Computed values

rhombohedral BaSrAuGe (barium strontium gold germanide) (space group R3m, rhombohedral) (in the BaSrCuGe lattice) was studied in DFT (r2SCAN), where its mean distance to the nearest neighbour equals 2.920 Å and its mean distance from the Au site to its 3 nearest neighbours equals 2.538 Å. Within DFT (r2SCAN), tetragonal Pd-Cu compound Pd2Cu (space group I4/mmm, tetragonal) (in the Au2Cu lattice) is found to have a mean distance to the nearest neighbour of 2.702 Å and a mean distance from the Pd site to its 12 nearest neighbours of 2.830 Å. Within DFT (r2SCAN), tetragonal Ag-Cu-In compound AgCuIn (space group I4mm, tetragonal) ((100) in-plane biaxial strain of -4.5%, no out-of-plane cell relaxation) is found to have a mean distance to the nearest neighbour of 2.662 Å, a shortest distance from In to its first shell of neighbours of 2.688 Å and a longest distance from In to its first shell of neighbours of 3.276 Å. monoclinic Cd2Cs2SSe2 (space group C2/m, monoclinic) (in the Rb2Cd2SSe2 lattice) was studied in DFT (r2SCAN), where its mean distance to the nearest neighbour equals 2.766 Å and its mean distance from the Cs site to its 2 nearest neighbours equals 3.312 Å. trigonal NaSnIrH6 (sodium tin iridium hydride) (space group P3m1, trigonal) (in the NaPbIrH6 lattice) was studied in DFT (r2SCAN), where its mean distance to the nearest neighbour equals 1.850 Å and its mean distance from the Sn site to its 15 nearest neighbours equals 2.776 Å. orthorhombic V-Cu compound VCu (space group Cmmm, orthorhombic) (in the VIr lattice) was studied in DFT (r2SCAN), where its mean distance to the nearest neighbour equals 2.449 Å and its mean distance from the Cu site to its 13 nearest neighbours equals 2.729 Å. Within hybrid DFT (HSE06), orthorhombic ordered Ge0.3Si0.7 (space group Imm2, orthorhombic) (ε = +1% along [010], all other strain components zero) is found to have a mean distance to the nearest neighbour of 2.382 Å, a shortest distance from Ge to its first shell of neighbours of 2.399 Å and a longest distance from Ge to its first shell of neighbours of 2.438 Å. cubic Ti-Ru compound TiRu3 (space group Pm-3m, cubic) (in the TiCo3 lattice) was studied in DFT (r2SCAN), where its mean distance to the nearest neighbour equals 2.536 Å and its mean distance from the Ru site to its 12 nearest neighbours equals 2.536 Å. rhombohedral ordered Cd0.4Hg0.6Te (space group R3m, rhombohedral) ((0001) in-plane biaxial strain of -3%, no out-of-plane cell relaxation) was studied in DFT (r2SCAN), where its mean distance to the nearest neighbour equals 2.785 Å, its shortest distance from Te to its first shell of neighbours equals 2.781 Å and its longest distance from Te to its first shell of neighbours equals 2.796 Å. tetragonal Co-Cu-Al compound CoCuAl (space group I4mm, tetragonal) (ε = -3.6% along [110], all other strain components zero) was studied in DFT (r2SCAN), where its mean distance to the nearest neighbour equals 2.375 Å, its shortest distance from Cu to its first shell of neighbours equals 2.426 Å and its longest distance from Cu to its first shell of neighbours equals 2.842 Å. orthorhombic AsGa3P2 (space group Imm2, orthorhombic) (in the Al3P2As lattice) was studied in DFT-PBEsol, where its mean distance to the nearest neighbour equals 2.379 Å and its mean distance from the Ga site to its 4 nearest neighbours equals 2.398 Å. Within DFT (r2SCAN), YTiInAl (space group P4mm) (on the lattice of YScInAl) is found to have a mean distance to the nearest neighbour of 2.975 Å and a mean distance from the Ti site to its 8 nearest neighbours of 2.930 Å.